First-principles data

When the point defect Cd_Ge in ordered GeSe0.75S0.25 (P-1) (ordered alloy, host site 2i (neighbors: 1 × S, 2 × Se, ⟨d⟩ = 2.53 Å)) is calculated with r2SCAN+rVV10 (remark: this charge state isn't settled), the distance from the Cd atom to its nearest neighbour, S (charge -2) is 2.73 Å and the displacement of the Cd atom from the lattice site (charge -2) is 0.31 Å.